Calculated properties

Within harmonic transition-state theory on optB88-vdW//rev-vdW-DF2, the reaction Ir(hfac)(CO)$_{2}$* → Ir(CF$_{3}$C(O)CC(CF$_{3}$)O)(CO)$_{2}$* + H* on Ir(111) precovered with 6.2 CH$_{3}$ per nm² (1.61 nm² cell, hfac: hexafluoroacetylacetonate) (remark: the same calculation in rev-vdW-DF2 missed its lab check on clean surfaces' barriers; the barrier may be too high, as the path starts above the reactants' lowest state; may be too fast, as any rise to the separated fragments isn't counted) is found to have a log10 of the forward rate constant in s⁻¹ at 200 °C of -13.5, a log10 of the forward rate constant in s⁻¹ at 300 °C of -9.1, a log10 of the forward rate constant in s⁻¹ at 400 °C of -5.9 and a base-10 logarithm of the reaction probability per incident gas molecule at 300 °C, if not blocked by the layer of -13.1.